Calculated properties

crystal & space group & case & theory & remark & formation energy [eV atom⁻¹] \\
\hline
GdHo2NiOs & C2/m & - & PBE+U & - & -0.3 \\
Fe2PtPd9 & P4/mmm & - & PET-OMat-S (machine-learned potential) & - & -0.1 \\
HfSi4Ti2V & Pmmm & - & PET-OMat-S (machine-learned potential) & - & -0.4 \\
Au4GeSb4Si & Amm2 & - & LDA & doubtful: it includes the strain energy of another functional's geometry & 0.2 \\
CrCu2O4 & C2/c & - & r²SCAN & - & -1.3 \\
Al2NP & Pmc21 & - & PBE+D4 & - & -0.9 \\
Ag2LiTl & I4/mmm & - & GGA-PBE & - & -0.1 \\
CdMgS3Zn & P3m1 & - & PET-OMAD-S (machine-learned potential) & - & -0.9 \\
O6Sr2TiZr & P4/mcc & - & GGA-PBE & doubtful: it includes the strain energy of another functional's geometry & -3.2 \\
MoN3Zr2 & P-3m1 & - & GGA-PBE & - & -1.2 \\
TiTaC2 & P4/mmm & - & r²SCAN & - & -1.0 \\
SeTeW & - & two-dimensional crystal & GGA-PBE & - & -0.3 \\
CK4O6Ti & C2 & - & r²SCAN & - & -2.1 \\
CHfMo4N4 & Imm2 & - & LDA & doubtful: it includes the strain energy of another functional's geometry & -0.8 \\
Pb2NbSnO6 & P4/mmm & - & LDA & - & -2.1 \\
BiNbO6Sr2 & P4/mmm & - & LDA & doubtful: it includes the strain energy of another functional's geometry & -2.6 \\